r2SCAN predicts that bismuth substituting for selenium (Bi_Se) in ordered Mg0.5Cd0.5Se [P-4m2, #115] (substituted fraction x = 1/16) has a unit cell dimension a of 4.284 angstrom, a lattice parameter c of 6.112 angstrom, a doped-site bond distance d_avg, averaged over the 4 nearest neighbours of 2.841 angstrom and a lattice volume change on a per-atom basis of 1.891 %. r2SCAN gives yttrium substituting for lanthanum (Y_La) in LaCo2BP [I4mm, #107] (substituted fraction x = 1/5) a unit cell dimension a of 3.641 angstrom, a lattice parameter c of 10.72 angstrom, a doped-site bond distance d_avg, averaged over the 22 nearest neighbours of 3.280 angstrom and a lattice volume change on a per-atom basis of -1.879 %. r2SCAN predicts that Yb4Ni8Sn3Pb [P4/mmm] (remark: doubtful) has a unit cell dimension a of 6.437 angstrom and a lattice parameter c of 6.594 angstrom. r2SCAN gives Y4N2S2Se [C2/m, #12] a unit cell dimension a of 12.99 angstrom, a b-axis lattice constant of 3.854 angstrom and a lattice parameter c of 10.02 angstrom. r2SCAN gives La2Pd4GaAs3 [P-4m2, #115] a unit cell dimension a of 4.351 angstrom and a lattice parameter c of 10.31 angstrom. r2SCAN gives TiFe3C [Pm-3m, #221] a unit cell dimension a of 3.714 angstrom. r2SCAN gives lead substituting for aluminum (Pb_Al) (site 2 of 4) in TiWPt2Al4 [Pmm2, #25] (substituted fraction x = 1/16) a unit cell dimension a of 3.897 angstrom, a b-axis lattice constant of 4.044 angstrom, a lattice parameter c of 7.862 angstrom, a doped-site bond distance d_avg, averaged over the 12 nearest neighbours of 2.873 angstrom and a lattice volume change on a per-atom basis of 2.206 %. r2SCAN predicts that lead substituting for ruthenium (Pb_Ru) in B2 RuSi (25% Pb doping) has a unit cell dimension a of 3.150 angstrom, a doped-site bond distance d_avg, averaged over the 8 nearest neighbours of 2.843 angstrom and a lattice volume change on a per-atom basis of 25.04 %.